First-principles data

Task: estimate the r2SCAN result for NbVRu$_{4}$Zn$_{2}$ (space group P4/mmm) (-0.5% uniaxial strain along [110]).
Answer: volume 14.0 Å³/atom

Task: estimate the r2SCAN result for Ca$_{4}$HfPtO$_{8}$ (space group P2/m) (-1.5% biaxial strain in the (010) plane).
Answer: volume 12.6 Å³/atom

Task: estimate the r2SCAN result for KPdAu3C6N6 (space group P312).
Answer: density 4.728 g/cm³, mean distance to the nearest neighbour 1.469 Å, lattice constant a 6.706 Å and mean distance from the Pd site to its 6 nearest neighbours 2.187 Å

Q: What does r2SCAN give for CaLa$_{2}$TiP$_{4}$ (space group P2/m) (on the lattice of CaY2TiP4)?
A: The mean distance to the nearest neighbour is 2.657 Å and the mean distance from the La site to its 6 nearest neighbours is 2.886 Å.

Task: estimate the HSE06+D3 result for C8H18As2O4 (space group C2/m) (at 2 GPa).
Answer: computed smallest direct gap 5.508 eV and hole mass (harmonic mean over directions) 4.077 m_e

Task: estimate the SevenNet-l3i5 (machine-learned potential) result for CaTeO4 (space group I41/a).
Answer: formation energy -1.73 eV/atom

Task: estimate the r2SCAN result for WMoRu$_{5}$Ag (space group Amm2) (+2.4% biaxial strain in the (001) plane).
Answer: longest distance from Ru to its first shell of neighbours 2.874 Å and strain normal to the (001) plane -1.856 %

Task: estimate the r2SCAN result for BaSrP2O6 (space group Cm).
Answer: mean distance from the P site to its 6 nearest neighbours 2.285 Å

Task: estimate the r2SCAN result for SrHfSe3 (space group Amm2) (on the lattice of BaHfSe3).
Answer: median energy of the optical transitions 3.559 eV

Task: estimate the TPSSh result for Zr$_{2}$Sn$_{2}$S$_{5}$Se$_{3}$ (space group P3m1) (at 4 GPa).
Answer: computed smallest direct gap 1.768 eV

Task: estimate the SOGGA result for YLa$_{2}$O$_{4}$Cl (space group P4/mmm) (remark: doubtful).
Answer: hole mass (harmonic mean over directions) 1.756 m_e

Q: What does HSE06 give for Ni$_{3}$In$_{2}$Te$_{2}$ (space group C2/m)?
A: The density of states within about 0.2 eV of the Fermi level is 0.292 states/eV per atom.